When Li4NbO4 (I4/m) (+1% biaxial strain in the (001) plane) is calculated with PBEsol, the volume per atom is 10.7 A^3/atom. When LuDyFe4 (#216) (biaxially strained by -1.2% in the (001) plane) is calculated with PBEsol, the volume per atom is 14.3 A^3/atom. When AuGaSTe (#6) is calculated with PET-OMat-S (machine-learned potential), the volume per atom is 28.5 A^3/atom. When AgCuO (Cmcm) is calculated with PBEsol, the volume per atom is 13.2 A^3/atom. When Cu3S2Se (#187) is calculated with SevenNet-l3i5 (machine-learned potential), the volume per atom is 18.1 A^3/atom. We ran rigid-ion Morse (force field) on Ba3Ti2SnO9 (#123) (at 4 GPa) and found that its volume per atom is 12.9 A^3/atom. We ran rigid-ion Morse (force field) on Sr2ZrSnO6 (I4/m) (-2% biaxial strain in the (110) plane) and found that its volume per atom is 13.4 A^3/atom. We ran PET-MAD-S 1.6 (machine-learned potential) on Li2MgZrO4 (#119) (+0.8% strain applied along the [001] axis) and found that its volume per atom is 10.0 A^3/atom. When Hf2Ni2Al (P4/mbm) (-0.8% biaxial strain in the (001) plane) is calculated with PBE, the volume per atom is 16.0 A^3/atom. When Li2SrTaNbO7 (I4mm) (-3% uniaxial strain along [001]) is calculated with MACE-MPA-0 (machine-learned potential), the volume per atom is 12.2 A^3/atom. When ordered In0.375Ga0.625As (#6) is calculated with PET-OMat-S (machine-learned potential), the volume per atom is 25.9 A^3/atom. We ran PBEsol on ordered GaP0.6As0.4 (#8) and found that its volume per atom is 21.1 A^3/atom.